- amorphous indium gallium zinc oxide with an atomic ratio of In:Ga:Zn = 5:1:3, In atom (neighbours O at 2.07, 2.10, 2.12, 2.15 and 2.29 Å; nearest metal In at 3.21 Å; 3.31 Å from the defect) at an O vacancy holding one H (charge 0; as H on metal; the missing O was bonded to 2 In, 1 Ga and 1 Zn; nearest metals In at 2.0 Å, In at 2.0 Å, In at 2.6 Å, In at 3.3 Å and Ga at 3.5 Å): DFT-r2SCAN (remark: not checked against measurements; a learned potential made the glass; the structure isn't a minimum in HSE06; it may ionize in a larger cell; this method's Ga and In couplings were 30 to 70% too small in two measured radicals; the isotropic part lacks core polarization; this form is never the stable one in HSE06) ¹¹⁵In hyperfine tensor average (A$_{xx}$ + A$_{yy}$ + A$_{zz}$)/3 176 MHz, principal hyperfine parameter A$_{ii}$ of ¹¹⁵In (smallest in magnitude) 174 MHz, ¹¹⁵In HFCC (intermediate-magnitude principal component) 175 MHz, principal ¹¹⁵In hyperfine coupling constant of greatest magnitude 179 MHz
- amorphous indium gallium zinc oxide with an atomic ratio of In:Ga:Zn = 2:2:1, Ga atom (bonded to 5 O at 1.93 to 1.96 Å), melt-quench model no. 8, without defects: r2SCAN with semicore states (remark: such values missed their lab check; a learned potential made the glass) NQCC C_Q for Ga-71 22.8 MHz
- fully H-covered Si(110) surface (one terminal H per first-layer Si), band of the bend of SiH bonded to three Si (10 modes per cell) at the reacting site before the step Si-H* + MoO2Cl2 → Si-MoO2Cl* + HCl, lateral cell size 1.3 nm²: DFT-PBEsol intensity-weighted ⟨ν̃_harm⟩ 588 1/cm
- electron-impact fragmentation of GeCl$_2$(NH$_2$)$_2$ gas into the positive ion GeCl$_2$(NH$_2$)⁺ and the negative ion NH$_2$⁻: PBE0-D3(BJ)//ωB97X-D3(BJ) (remark: not checked against measurements) reaction threshold energy from thermochemistry at 0 K 10.65 eV
- the gas-phase ligand exchange SiH3N(CH3)2 + SiCl4 → SiH2ClN(CH3)2 + SiHCl3: PBE0-D3(BJ)//ωB97X-D3(BJ) (remark: not checked against measurements) 298 K reaction enthalpy -27.0 kJ/mol
- amorphous In-Ga-Zn oxide (In:Ga:Zn = 2:1:2), O atom (bonded to 3 In and 1 Zn; 2.59 Å from the defect) at interstitial H (charge +1; as a hydroxyl; nearest metals Zn at 2.4 Å, In at 2.5 Å, Ga at 2.5 Å, Ga at 2.5 Å and Zn at 2.6 Å): HSE06 on r2SCAN geometries (remark: such values missed their lab check; a learned potential made the glass; the sign means little, as η is near 1) electric quadrupole coupling constant C_Q of the O-17 nucleus -1.93 MHz
- the gas-phase dissociative ionization e⁻ + TiCpMe2 → TiMe2⁺ + Cp + 2 e⁻: CCSD(T)//ωB97X-D3(BJ) (remark: not checked against measurements) reaction threshold energy from thermochemistry at 0 K 11.16 eV
- wurtzite AlN with Gd on 33.3% of the cation sites, (0001) film at -1% biaxial strain, one quasi-random Al32Gd16N48 cell, uniform polarization reversal through the layered hexagonal structure: r2SCAN+rVV10 (remark: this method missed its lab check; real films switch at far lower fields) theoretical intrinsic coercivity from the steepest slope of the polarization-reversal path, forward 37.9 MV/cm, intrinsic coercive field from the maximum slope of the switching path, backward 37.5 MV/cm
- single-silanol-terminated (101) surface of α-cristobalite SiO$_2$ with a hydroxyl density of 4.9 nm⁻², etch step (*CH2)(*O)2SiF + HF(g) + HF(g) → (*CH2)(*O)SiF2 + *OH + HF(g) (HF breaking the Si-O back bond, with a second HF as the proton's relay; CH2 in place of one of the site's O neighbours), periodic slab with a lateral area of 1.63 nm²: r2SCAN+rVV10 (remark: not checked against measurements) co-adsorption energy of the two reactant molecules (negative if bound) -1.40 eV, reaction energy from separated reactants to separated products 0.09 eV, E(separated products) − E(separated reactants) at the best site found -0.43 eV, E(adsorbed products) − E(separated reactants) -0.47 eV
- wurtzite ZnO with Mg on 16.7% of the cation sites, stress-free, one quasi-random Zn40Mg8O48 cell, uniform polarization reversal through the layered hexagonal structure: DFT-PBEsol (remark: not checked against measurements) activation barrier for ferroelectric switching 89.6 meV per formula unit, ΔE between final and initial polarization states, E$_{final}$ − E$_{initial}$, with dopants kept on their original sites -0.1 meV per formula unit
- a-Al$_2$O$_3$ (7.2 OH/nm²), reaction O-[C3H9Si]* + GaMe3 → O-GaMe2* + [C3H9Si]Me (GaMe3 = trimethylgallium) at a full inhibitor layer of (dimethylamino)trimethylsilane (bound by SiMe3(NMe2) + H* → SiC3H9* + C2H7N; 2.7 per nm²), less one molecule per cell,, surface cell area 1.11 nm², p = 10 Pa: transition-state theory on r2SCAN+rVV10 (remark: not checked against measurements; an unconfirmed saddle; one patch of a glass that a learned potential made; the slab has a lower form; with estimated vibrations) log10(ν / s⁻¹) of the reaction out of the adsorbed state at 250 °C 13.1, base-10 logarithm of the unimolecular rate constant from the adsorbed state in s⁻¹ at 250 °C -9.3
- an O vacancy near the interface of Al2O3 on GaN(0001), 0.8 Å into the amorphous Al2O3 from interface 1, the Ga face, (0001), of GaN against Al2O3, at a site bonded to 2 Al + 1 Ga, Fermi level at the VBM of GaN, against O2 molecules: DFT-HSE06 (remark: one site in one model; not checked against measurements) E$_{form}$(q = +1) 3.34 eV, E$_{form}$(q = 0) 5.16 eV
- Cl occupying the oxygen site in underdense a-InGaZnO$_4$ (ρ = 5.53 g cm⁻³), site: O, original coordination: 4 In (2.14, 2.18, 2.25, 2.26 Å): HISS (remark: a learned potential made the glass; not checked against measurements; one site in one model; the ion has left its site, so it's more like an interstitial near a neutral vacancy) E$_c$ − ε(+/-) -0.26 eV
- F–Ar pair (neutral atoms, isolated), lowest-lying state found, measured from the free-atom dissociation limit: scalar-relativistic LDA (remark: not checked against measurements) interatomic potential at 0.35 Å 1055.5 eV, interatomic potential at 0.4 Å 769.8 eV, interatomic potential at 0.45 Å 582.0 eV, interatomic potential at 0.5 Å 445.3 eV, interatomic potential at 0.6 Å 251.2 eV, interatomic potential at 0.7 Å 140.3 eV
- Ti/TiC(100) (single adatom, bare surface): rev-vdW-DF2 (remark: the same calculation in r2SCAN+rVV10 missed its lab check on metal adatoms) adsorption energy relative to the free atom (negative = bound) -4.199 eV
- the reaction Ir(cyclo[CCHCHCHCH])(CO)2* → Ir(CO)2* + cyclo[CCHCHCHCH]* on Al/Ir-terminated IrAl(110): rev-vdW-DF2 (remark: this method puts whole depositions too far uphill) surface reaction energy ΔE, each adsorbate in its own cell 0.54 eV
- gaseous TaCl3, name: tantalum trichloride: ωB97M-V without VV10//ωB97X-D3(BJ) (remark: not checked against measurements; a ground state's spin is unsure; spin-contaminated) isotropic static electronic polarizability 13.2 Å3
- Cu$_2$O(100) with 5.6×10¹⁴ cm⁻² bridging OH (copper native oxide model), reaction MoCp2H2 → MoH(C5H5)2* + H* (MoCp2H2 = bis(cyclopentadienyl)dihydridomolybdenum), surface cell area 1.43 nm², p = 10 Pa: transition-state theory on optB88-vdW//r2SCAN+rVV10 (remark: r2SCAN+rVV10 missed its lab check on sticking probabilities; a lower path may exist; the product can fall back, so it assumes a further step that takes 1 s) log10(r$_{net}$ / s⁻¹) per site at 150 °C, competing reactions neglected -9.0, log10(r$_{net}$ / s⁻¹) per site at 250 °C, competing reactions neglected -7.4, log10(r$_{net}$ / s⁻¹) per site at 350 °C, competing reactions neglected -7.3, log10(r$_{net}$ / s⁻¹) per site at 450 °C, competing reactions neglected -8.1
- amorphous indium gallium zinc oxide with an atomic ratio of In:Ga:Zn = 5:1:6, Zn atom (neighbours O at 1.98, 1.98, 2.04, 2.08 and 2.43 Å; nearest metal Zn at 2.90 Å), melt-quench model no. 4, without defects: LAK ΔSCF on r2SCAN geometries (remark: not checked against measurements; a learned potential made the glass) Zn 2p core-level binding energy shift relative to the Zn average in the defect-free film 0.08 eV
- Se–Sr pair (neutral atoms, isolated), lowest-energy electronic solution found, classical scattering integral over the repulsive part of the pair potential, Sr impact on Se at rest, energy as E$_{lab}$: scalar-relativistic r2SCAN (remark: not checked against measurements) nuclear contribution to the stopping cross section at 211 eV 499 eV Å², nuclear contribution to the stopping cross section at 633 eV 897 eV Å², nuclear contribution to the stopping cross section at 2110 eV 1560 eV Å², nuclear contribution to the stopping cross section at 6329 eV 2470 eV Å²
- the reaction W(OH)F4* + H* → WF4* + H2O* on Si-terminated tetragonal WSi2(112): harmonic transition-state theory on r2SCAN+rVV10//rev-vdW-DF2 (remark: the same calculation in rev-vdW-DF2 missed its lab check on barriers; only an estimate, as no saddle converged) log10 k$_{fwd}$ (s⁻¹ per site, unit coverages) at 200 °C -12.0, log10 k$_{fwd}$ (s⁻¹ per site, unit coverages) at 300 °C -7.2, log10 k$_{fwd}$ (s⁻¹ per site, unit coverages) at 400 °C -3.9, 300 °C reverse rate constant per site at unit coverages, log10(k/s⁻¹) 4.9
- β-Si$_3$N$_4$(0001) covered with NH$_2$ (6.0 nm⁻²) and NH (6.0 nm⁻²), band of the antisymmetric N-H stretch of hydrogen-bonded NH2 bonded to Si (the lower in wavenumber of 2 such; 3 modes per cell) at the reacting site after the step N-MoF5* + NH3 → N-MoF4(NH2)* + HF (earlier: MoF6 binds at N-H and loses F as HF; one surface proton had also moved), lateral cell size 1.5 nm²: DFT-PBEsol (remark: the product may have lower forms) mean bond distance of the stretching bonds 1.025 angstrom
- nitrogen incorporated in place of oxygen in an amorphous oxide of In, Ga and Zn in the atomic ratio 4:1:1, O site originally coordinated by Ga (2.07 Å) and three In (2.18, 2.19, 2.20 Å), E$_F$ at the CBM, referenced to ½N$_2$ and ½O$_2$: HISS (remark: a learned potential made the glass; not checked against measurements, and a related check on crystals missed; one site in one model) E$_{form}$, charge state +1 6.05 eV, E$_{form}$, charge state -1 4.49 eV
- loss of one H atom from adsorbed NH$_2$NH to the Ir(111) surface, leaving NH$_2$N* and H*: optB88-vdW//rev-vdW-DF2 (remark: not checked against measurements) surface reaction energy ΔE, each adsorbate in its own cell 0.19 eV
- the gas-phase reaction WOI2 → WOI + I: a collision-limit estimate on ωB97M-V//PBE0-D3(BJ) with Lindemann falloff (remark: not checked against measurements) log₁₀ k$_{ub}$ (s⁻¹), upper bound at T = 300 °C and p(N$_2$) = 100 Pa -15.1
- wurtzite AlN [P63mc], P on N's site, charge +1, spin 1/2, about C3v symmetry, nucleus: N with 4 Al at 1.88 to 1.91 Å, 3.15 Å from the atom with the most spin, mean of 3 alike: DFT-HSE06 net p-electron spin within the atom's projector augmented-wave sphere 0.031 electrons
- O–Au pair (neutral atoms, isolated), lowest electronic state found, unrestricted calculation: scalar-relativistic r2SCAN net number of unpaired electrons at 0.5 Å 1, net number of unpaired electrons at 0.6 Å 1, net number of unpaired electrons at 0.7 Å 1, net number of unpaired electrons at 0.8 Å 1, net number of unpaired electrons at 0.9 Å 1, net number of unpaired electrons at 1 Å 1
- zincblende SiC, Hf replacing C (Hf$_{\mathrm{C}}$), net charge +2, off-centre Hf in the optimised geometry, akin to an interstitial with an adjacent vacancy: PBEsol (partly with r2SCAN force constants) + T-matrix (remark: not checked against measurements; the defect's scattering is probably a little low; a weak resonance can come from the cell's size; from a small supercell, whose images affect the defect strongly) frequency of resonant phonon scattering 3.5 THz
- individual Li atom on a free-standing 1H-MoSe$_2$ monolayer in which O occupies one Se site of the upper Se plane: HSE06+rVV10 on r2SCAN+rVV10 geometries (remark: the same calculation in r2SCAN+rVV10 missed its lab check) adsorption energy at the most stable site, relative to the isolated atom (positive = bound) 2.21 eV, energy at the top of the pass-through barrier, relative to the atom far from the sheet 1.26 eV, energy at the global minimum site vs. adatom on the pristine sheet -0.58 eV, energy at the through-sheet saddle point with respect to an adatom on the defect-free sheet 2.89 eV
- orthorhombic Ni$_2$Si [Pnma]: DFT-r2SCAN (remark: not checked against measurements) area-normalised bulk conductance in the ballistic limit ([010] direction, 300 K) 0.651 ×10¹⁵ S/m²
- gas-phase reaction Sn(NEtMe)4 + HF → SnF(NEtMe)3 + HNEtMe: transition-state theory on ωB97M(2)//PBE0-D3(BJ) (remark: not checked against measurements; the reactants first form a complex; the barrier from the reactants' complex may be much higher) log10 of the reaction frequency per molecule (s⁻¹) in 100 Pa of co-reactant at 300 °C 6.2, log10 of the reaction frequency per molecule (s⁻¹) in 100 Pa of co-reactant at 400 °C 5.6
- (01$\bar{1}$2) GaF$_3$ at the fivefold site, reaction Ga* + 3 F* + 2 CH4(g) → Ga vacancy + GaF(CH3)2(g) + 2 HF(g) at a top Ga atom (originally bonded to 5 F), lateral cell area of 2.01 nm²: HSE06-D3(BJ)//r2SCAN+rVV10 (remark: r2SCAN+rVV10 missed its lab check on which materials etch) energy change of the overall reaction per etched atom 5.65 eV